NRuW (C2/m, no. 12) by PBEsol → heat of formation 0.0 eV atom⁻¹
CuHf₃Rh₂ (P4/mmm, no. 123) by SevenNet-l3i5 (machine-learned potential) (remark: doubtful: it relaxed to a cell whose proportions differ from the given one's by over 8%) → heat of formation -0.6 eV atom⁻¹
Hg₃Mg₃S₄Te₂ (P3m1, no. 156) by MACE-MPA-0 (machine-learned potential) → heat of formation -0.6 eV atom⁻¹
Y2La2O (P4/mmm) by PBEsol → heat of formation -1.1 eV atom⁻¹
ordered Mg₀.₅Zn₀.₅O (P3m1, no. 156) by RPA@r2SCAN → heat of formation -2.3 eV atom⁻¹
Hf3Zr3C (P1) by BEEF-vdW → heat of formation -0.2 eV atom⁻¹
AuOSeY (P4/nmm, no. 129) by MACE-MPA-0 (machine-learned potential) → heat of formation -1.8 eV atom⁻¹
BrI₂InPb (Cm, no. 8) by WC (remark: doubtful: it includes the strain energy of another functional's geometry) → heat of formation -0.7 eV atom⁻¹
Y2TiIn2 (Immm) by HSE06 (remark: doubtful: it includes the strain energy of another functional's geometry) → heat of formation -0.4 eV atom⁻¹
AgCo₂CuO₄ (P6̄m2, no. 187) by SCAN+rVV10 (remark: doubtful: it includes the strain energy of another functional's geometry) → heat of formation -1.2 eV atom⁻¹
As₂MgSr₂ (Cmc2₁, no. 36) by MACE-MPA-0 (machine-learned potential) → heat of formation -1.1 eV atom⁻¹
Sc₂Se₄Sr (Fd3̄m, no. 227) by r2SCAN → heat of formation -2.0 eV atom⁻¹